Calculated properties

We ran AM05 on AgCdPO₄ (I4̄, No. 82) and found that its conduction-band effective mass is 0.41 m0.

We ran r2SCAN+rVV10 on BaIn₂Cl₂Br₂ (C2/m, No. 12) and found that its conduction-band effective mass is 0.52 m0.

When CsK2In2I5 (C2/m) is calculated with N12, the conduction-band effective mass is 0.61 m0.

When P₃O₄Br (P4/mmm, No. 123) is calculated with DFT-HSE06, the conduction-band effective mass is 0.20 m0.

When Bi₂Pd₄Zr₃As₂ (I4̄2m, No. 121) is calculated with DFT (LDA), the conduction-band effective mass is 0.23 m0.

When BaSrW2O8 (I-4) is calculated with DFT (LDA), the conduction-band effective mass is 1.77 m0.

When BiMg₂SbO₆ (R3̄, No. 148) is calculated with HISS (remark: doubtful), the conduction-band effective mass is 0.91 m0.

When Ca₂Sr₂Sb₂S (I4/mmm, No. 139) is calculated with DFT-r2SCAN, the conduction-band effective mass is 0.28 m0.